1. GaIr₃La₂ (R-3m): r²SCAN Bader partial charge averaged over La sites 1.41 e, Bader partial charge averaged over Ir sites -1.05 e, Bader partial charge averaged over Ga sites 0.33 e
2. NbTa₂In₂Se₆ (R32): r²SCAN Bader partial charge averaged over In sites 0.60 e, Bader partial charge averaged over Ta sites 1.53 e, Bader partial charge averaged over Nb sites 1.41 e, Bader partial charge averaged over Se sites -0.94 e
3. Al₂CoFe (P4/mmm): r²SCAN Bader partial charge averaged over Fe sites -1.86 e, Bader partial charge averaged over Co sites -1.86 e, Bader partial charge averaged over Al sites 1.86 e
4. Sc5Sn2 (C2/c): r²SCAN Bader partial charge averaged over Sc sites 0.91 e, Bader partial charge averaged over Sn sites -2.27 e
5. GaZn₈Ca₃ (R3m): r²SCAN Bader partial charge averaged over Ca sites 1.30 e, Bader partial charge averaged over Zn sites -0.45 e, Bader partial charge averaged over Ga sites -0.32 e
6. InPt₃Mg₂ (P-3m1): r²SCAN Bader partial charge averaged over Mg sites 1.64 e, Bader partial charge averaged over Pt sites -1.37 e, Bader partial charge averaged over In sites 0.85 e
7. La2Cu2Au (C2/m): r²SCAN Bader partial charge averaged over La sites 1.38 e, Bader partial charge averaged over Cu sites -0.74 e, Bader partial charge averaged over Au sites -1.28 e
8. C₁₀H₈N₂O₆V₂Zn (P-1): r2SCAN+rVV10 Bader partial charge averaged over N sites -1.35 e, Bader partial charge averaged over H sites 0.11 e, Bader partial charge averaged over Zn sites 1.38 e, Bader partial charge averaged over V sites 2.26 e, Bader partial charge averaged over C sites 0.20 e, Bader partial charge averaged over O sites -1.02 e
9. CuNi₂Sr (R3m): r²SCAN Bader partial charge averaged over Sr sites 1.34 e, Bader partial charge averaged over Ni sites -0.47 e, Bader partial charge averaged over Cu sites -0.41 e
10. Nb4WRh (P2/m): r²SCAN Bader partial charge averaged over Nb sites 0.53 e, Bader partial charge averaged over W sites -0.82 e, Bader partial charge averaged over Rh sites -1.30 e
11. Cu₂NiMg₄ (R-3m): r²SCAN Bader partial charge averaged over Mg sites 1.49 e, Bader partial charge averaged over Ni sites -1.65 e, Bader partial charge averaged over Cu sites -2.16 e
12. Rh₃Y₂Si (R-3m): r²SCAN Bader partial charge averaged over Y sites 1.60 e, Bader partial charge averaged over Rh sites -1.09 e, Bader partial charge averaged over Si sites 0.07 e